| compound | system | method | remark | result |
|---|---|---|---|---|
| a-InGaZnO (In:Ga:Zn = 3:1:2) | O atom (bonded to 2 In, 1 Ga and 1 Zn at 1.88 to 2.25 Å), pristine structure from quench run 7 | LAK on r2SCAN geometries | such values missed their lab check; a learned potential made the glass | C_Q (e²qQ/h) of ¹⁷O 1.38 MHz |
| H abstraction from Ru(acac)3* by the Ru(0001) surface to form Ru(CH3C(O)CHC(CH2)O)(acac)2* and H* | acac: acetylacetonate | optB88-vdW//rev-vdW-DF2 | the same calculation in rev-vdW-DF2 missed its lab check | energy of the activated complex relative to the reactant in the gas phase -2.89 eV |
| gaseous ZnCl(hfac)⁻ | doublet, anion of: chloro(hexafluoroacetylacetonato)zinc | ωB97X-D3(BJ) | - | Zn partial atomic charge (Hirshfeld) 0.54 e; Cl partial atomic charge (Hirshfeld) -0.41 e; Hirshfeld charge on the hexafluoroacetylacetonato ligand -1.13 e; net Hirshfeld spin population at the Zn site 0.01; net Hirshfeld spin population at the Cl site 0.00; Hirshfeld spin population on the hexafluoroacetylacetonato ligand 0.99 |
| unsupported 6-cation-layer Hf0.5Zr0.5O2 (010) slab cleaved from the antipolar Pbca phase | indices defined for lattice constants 10.0, 5.2, 5.1 Å, hafnium and zirconium occupying alternate planes, double-sided adsorption with 5 H2O per side in a 51 Å² cell | r2SCAN on r2SCAN+rVV10 geometries | not checked against measurements | formation energy relative to monoclinic P21/c bulk and gas-phase H2O at 0 K -34.9 meV per cation; relative energy of the parent bulk polymorph, referenced to bulk monoclinic P21/c 40.9 meV per cation |